Calculated properties

With GW (G0W0@HSE06), we obtain for AgIrS2 [P-3m1] a calculated band gap of 1.3 eV.